Computed values

Q: What does PBEsol give for the band of the antisymmetric C-H stretch of CH3 bonded to O (6 modes per cell) at the reacting site after the step O-H* + Si(nPr)(OMe)3 → O-Si(OMe)3* + C3H8 on a-SiO2 with 4.1 surface OH sites per nm² (cell area 1.5 nm²) (remark: not checked against measurements; one small patch, and a learned potential made the glass; the product may have lower forms)?
A: The integrated IR absorption intensity per cell, polarised along the surface normal is 49 km/mol.

Task: estimate the rev-vdW-DF2 result for the band of the rock of CH3 bonded to Ge (2 modes per cell) at the reacting site before the step CH3* + H* → CH4(g) (at two bonded surface atoms (Ge-CH3 and Ge-H)) on otherwise H-covered Si(110) (1.3 nm² cell) (remark: not checked against measurements).
Answer: integrated IR absorption intensity per cell, polarised along the surface normal 0.0 km/mol